crystal	space group	system	theory	remark	ionization energy [eV]	lab value
SrAl2Te4	I422	(100) surface, 16.4 Å film	PBEsol	-	5.45	-
Bi₂Sb₂STe₅	-	sheet	PBEsol	-	5.07	-
CaLaCuTe3	P21/m	(001) surface, 9.6 Å film	r2SCAN	-	4.66	-
InSiTe3	-	sheet	HSE06	-	5.69	-
Ga₅N₂P₂Sb(11-20) surface	R3m	t_film = 3.6 Å	BEEF-vdW	-	5.48	-
InGa2As2Sb	I-4m2	(100) surface, 8.4 Å film	HSE06	-	5.04	-
Li₄OBr₂(100) surface	I4/mmm	t_film = 9.7 Å	rMS-RPBEl	-	5.51	-
PbAt2	P63mc	sheet, 1 layer	r2SCAN+rVV10	-	6.10	-
AlSc₂Y₃N₆(010) surface	C2/m	t_film = 9.8 Å	HISS	-	3.70	-
Cs₂GeI₄(100) surface	I4/mmm	t_film = 11.6 Å	HSEsol	-	5.13	-
Ca2NF	Fd-3m	(001) surface, 4.9 Å film	PBEsol+D3(BJ)	-	2.22	-
FrAuI2Cl	I4/mmm	(100) surface, 8.1 Å film	PBEsol	-	5.86	-
CdS	R3m	(11-20) surface, 4.1 Å film	TASK	-	6.34	CdS (P63mc): ionisation energy 7.21 eV
In₂Sb₄Se₄Te₅	-	sheet	HSE06	doubtful	5.44	-
PtSnO₄	-	neutral V_Sn in a sheet, 36-atom supercell	r2SCAN	-	7.69	-
SrTeO4	P2/c	(010) surface, 18.1 Å film	HSE06	-	6.57	-
Au₂BrI	-	Cl_I in a sheet, sublattice concentration 1/9	rMS-RPBEl	doubtful	4.75	-
HgCd₂S₃(010) surface	Cmc2₁	t_film = 7.2 Å	PBEsol	-	5.80	-
caesium tribromide(11-20) surface	R-3m	t_film = 16.0 Å	r2SCAN	-	6.48	-
Pb₃MgS₃Se(010) surface	Cm	t_film = 10.2 Å	HSE06	-	5.03	-
InBi₂S₄Cl(010) surface	C2/m	t_film = 5.8 Å	LDA	-	5.56	-
Ca₅SrSe₆(010) surface	C2/m	t_film = 18.9 Å	HSE06	-	4.95	-
Cd₂Cu₂Ba₂S₅(100) surface	C2/m	t_film = 6.6 Å	r2SCAN+SOC	-	3.40	-
Zn₄MgO₅(010) surface	Immm	t_film = 8.5 Å	LDA	-	5.23	-